DFT results

We ran HSE06 on cobalt tin antimonide (CoSnSb) (space group No. 216) and found that its density of states within about 0.2 eV of the Fermi level is 0.334 states/eV per atom and its mean Fermi velocity is 5.954 10⁵ m/s.
We ran PBEsol on hafnium gallium carbide (Hf2GaC) (space group No. 166) and found that its formation energy is -0.80 eV/atom.